HSEsol run on Ta5Fe (space group P4/mmm), +2.4% biaxial strain in the (100) plane finished: calculated band gap = 0.00 eV
PBEsol run on orthorhombic Cs2Ag2ZrS4 (space group C222) finished: mean electronic relative permittivity = 5.004, long-wavelength refractive index (mean over directions) = 2.237
r2SCAN run on tetragonal Sr2SH2 (space group I4/mmm) (remark: without LO-TO splitting) finished: highest zone-center phonon = 987 cm-1
PET-OMat-S (machine-learned potential) run on tetragonal Al4N2PAs (space group I-4) finished: volume = 15.3 Å³/atom
r²SCAN+rVV10 run on monoclinic nickel tungsten oxide (space group P2/c), +3% biaxial strain in the (100) plane, other dimensions held (remark: not the ground state) finished: magnetic moment = 0.33 μB/atom
PET-MAD-S 1.6 (machine-learned potential) run on HfZrAl4 (space group F-43m) finished: longitudinal speed of sound in a polycrystal = 6.369 km/s, transverse speed of sound in a polycrystal = 4.010 km/s, elastic Debye temperature = 509.3 K
HSE06 run on tetragonal Ta3Zr5 (space group P4/mmm) (remark: doubtful: it relaxed to a cell whose proportions differ from the given one's by over 8%) finished: calculated band gap = 0.00 eV
v2-sregTM run on hexagonal vanadium monophosphide (space group P-6m2) finished: density of states within about 0.2 eV of the Fermi level = 0.318 states/eV per atom, mean Fermi velocity = 2.747 10⁵ m/s
PBEsol run on MgAu5Al (space group P4/mmm) finished: density of states within about 0.2 eV of the Fermi level = 0.296 states/eV per atom, shear modulus (Hill average) = 30.79 GPa, Young's modulus (Hill average) = 85.57 GPa, elastic constant C11 = 164.9 GPa, elastic constant C12 = 100.4 GPa, elastic constant C13 = 118.7 GPa
r2SCAN run on layered hexagonal MgMoN2, +2.4% biaxial strain in the (11-20) plane, other dimensions held finished: energy relative to the unstrained cell = 21.02 meV/atom, mean in-plane stress, positive in tension = 13.96 GPa
r2SCAN run on Ga2AlNP2 (space group P3m1), +2% biaxial strain in the (0001) plane finished: lowest optical phonon at the zone centre (negative if imaginary) = 73.76 cm⁻¹
SevenNet-l3i5+D3(BJ) (machine-learned potential) run on cubic Rb2CaMgF6 (space group Fm-3m) finished: shear modulus (Hill average) = 34.66 GPa, Young's modulus (Hill average) = 87.04 GPa, elastic constant C11 = 117.6 GPa, elastic constant C12 = 30.24 GPa, elastic constant C44 = 29.68 GPa, Poisson's ratio (Hill average) = 0.256
r2SCAN run on rhombohedral Be6ZnS2Se5 (space group R3m) finished: density = 4.000 g/cm³, mean distance to the nearest neighbour = 2.196 Å, lattice constant a = 3.642 Å, lattice constant c = 62.70 Å, mean distance from the Be site to its 4 nearest neighbours = 2.213 Å
HSE06 run on tetragonal CaPdPtGe2 (space group I-4m2) finished: density of states within about 0.2 eV of the Fermi level = 0.422 states/eV per atom
rSCAN run on tetragonal BeAg2PbS4 (space group I-4) (remark: doubtful: it includes the strain energy of another functional's geometry) finished: formation energy = -0.43 eV/atom
PET-MAD-S 1.6 (machine-learned potential) run on trigonal RaSrPd2O6 (space group P3m1) finished: volume = 14.6 Å³/atom